Calculated properties

## oxygen loss from adsorbed HCHO (HCHO* → CH2* + O*) on the Ir(111) slab carrying 1.9 preadsorbed C5H4Me groups per nm², 1.61 nm² cell
rev-vdW-DF2 results
remark: not checked against measurements; an adsorbed state may be short-lived
reaction energy at infinite separation of the adsorbed species: -0.18 eV